{"formula": "Sn2BiTaO6", "sg": "R3", "case": "substitutional antimony on the tin site (site 2 of 2), 1 in 8", "xc": "rMS-RPBEl", "remark": "doubtful: it includes the strain energy of another functional's geometry", "substitution energy E_sub [eV]": 1.97}
{"formula": "MgLaRu", "sg": "P31m", "case": "substitutional nickel on the ruthenium site (next to 3 La and 6 Mg), 1 in 9", "xc": "r2SCAN+rVV10", "substitution energy E_sub [eV]": -0.66}
{"formula": "Zn3Ta2O8", "sg": "C2/c", "case": "Bi substituting for Zn (site 1 of 2), 1 in 6", "xc": "MACE-MPA-0 (machine-learned potential)", "substitution energy E_sub [eV]": 2.18}
{"formula": "Rb2Sb2SSe3", "sg": "P1", "case": "I substituting for Se (site 1 of 3), 1 in 12", "xc": "r2SCAN+rVV10", "remark": "doubtful: it includes the strain energy of another functional's geometry", "substitution energy E_sub [eV]": 0.00}
{"formula": "In5GaAs4Sb2", "sg": "Pmm2", "case": "substitutional aluminum on the indium site (site 1 of 5), 1 in 10", "xc": "hybrid DFT (HSE06)", "substitution energy E_sub [eV]": -0.40}
{"formula": "hexagonal GaTe", "case": "substitutional scandium on the tellurium site, 1 in 16", "xc": "PET-OMat-S (machine-learned potential)", "remark": "doubtful: it includes the strain energy of another functional's geometry", "substitution energy E_sub [eV]": 1.72}
{"formula": "V5RuSi2", "sg": "P-4m2", "case": "Al substituting for Si, 1 in 8", "xc": "DFT (r2SCAN)", "substitution energy E_sub [eV]": 1.06}
{"formula": "M-type LuTaO4", "case": "substitutional manganese on the lutetium site, 1 in 4", "xc": "hybrid DFT (HSE06)", "substitution energy E_sub [eV]": 6.24}
{"formula": "Ba2WO3F4", "sg": "Cc", "case": "substitutional chlorine on the fluorine site (site 3 of 4), 1 in 16", "xc": "r2SCAN+SOC", "remark": "doubtful: it includes the strain energy of another functional's geometry", "substitution energy E_sub [eV]": 2.28}
{"formula": "Ca2CuO3", "sg": "Immm", "case": "substitutional tin on the calcium site, 1 in 10", "xc": "hybrid DFT (HSE06)", "substitution energy E_sub [eV]": 4.94}
{"formula": "Ti5Mo3", "sg": "Pmm2", "case": "Ta substituting for Ti (site 1 of 4), 1 in 20", "xc": "DFT (r2SCAN)", "substitution energy E_sub [eV]": -0.10}
{"formula": "MgCd2ZnTe4", "sg": "P1", "case": "substitutional indium on the magnesium site, 1 in 4", "xc": "DFT (r2SCAN)", "substitution energy E_sub [eV]": 2.10}
{"formula": "MgCdZn2O4", "sg": "I-4", "case": "substitutional nitrogen on the oxygen site, 1 in 16", "xc": "hybrid DFT (HSE06)", "substitution energy E_sub [eV]": 5.12}
{"formula": "InGa3PAs3", "sg": "P3m1", "case": "substitutional selenium on the phosphorus site, 1 in 4", "xc": "MACE-MPA-0 (machine-learned potential)", "substitution energy E_sub [eV]": -0.32}
{"formula": "LaO2", "sg": "P-1", "case": "substitutional chlorine on the oxygen site (site 3 of 3), 1 in 18", "xc": "r2SCAN+rVV10", "substitution energy E_sub [eV]": -0.93}
{"formula": "hexagonal Nb5Si3", "case": "substitutional manganese on the niobium site (8-fold site), 1 in 20", "xc": "DFT (PBEsol)", "substitution energy E_sub [eV]": 0.53}
{"formula": "Y2RhPd", "sg": "P4/mmm", "case": "substitutional nickel on the palladium site, 1 in 8", "xc": "MACE-MPA-0 (machine-learned potential)", "substitution energy E_sub [eV]": 1.08}
{"formula": "In2GaP3", "sg": "P21", "case": "Al substituting for Ga, 1 in 4", "xc": "rev-vdW-DF2", "remark": "doubtful: it includes the strain energy of another functional's geometry", "substitution energy E_sub [eV]": -0.55}
{"formula": "Cd4S3Te", "sg": "Pm", "case": "Tl substituting for Cd (site 2 of 4), 1 in 16", "xc": "SOGGA11", "remark": "doubtful: it includes the strain energy of another functional's geometry", "substitution energy E_sub [eV]": 1.09}
{"formula": "Ba2PtSi", "sg": "Amm2", "case": "substitutional rubidium on the barium site (next to 6 Ba, 3 Pt and 4 Si), 1 in 16", "xc": "hybrid DFT (HSE06)", "remark": "doubtful: it includes the strain energy of another functional's geometry", "substitution energy E_sub [eV]": 1.03}
{"formula": "SrMg2Sn4", "sg": "P-1", "case": "substitutional gallium on the tin site (site 4 of 4), 1 in 16", "xc": "AM05", "substitution energy E_sub [eV]": -0.06}
{"formula": "ordered Mg3In0.5Al0.5", "sg": "P4/mmm", "case": "substitutional tin on the magnesium site (next to 4 In and 8 Mg), 1 in 24", "xc": "r2SCAN+rVV10", "substitution energy E_sub [eV]": 0.02}
{"formula": "BaMoO3", "sg": "R-3m", "case": "substitutional cerium on the barium site, 1 in 7", "xc": "DFT (PBEsol)", "substitution energy E_sub [eV]": 0.88}
{"formula": "TaWS3Se", "sg": "P1", "case": "P substituting for Se (next to 2 Ta and 1 W), 1 in 4", "xc": "r2SCAN+D3(BJ)", "substitution energy E_sub [eV]": 1.60}